Computed values

Calculations on InP (F-43m) with C on 3.7% of the P sites (7.3×10²⁰ cm⁻³) (periodic array of neutral dopants, at the undoped r2SCAN+rVV10 lattice, no spin-orbit coupling) with TASK on r²SCAN geometries (remark: not checked against measurements) yield a ratio of free-hole concentration to dopant concentration of 1.